DFT results

Sc8Ni6InSn in P2/m | DFT (PBEsol) (remark: doubtful: the cell and its end members may not have kept one structure) | ΔH_mix relative to Sc4Ni3In (R-3m) and Sc4Ni3Sn (R-3m) -1.055 meV per atom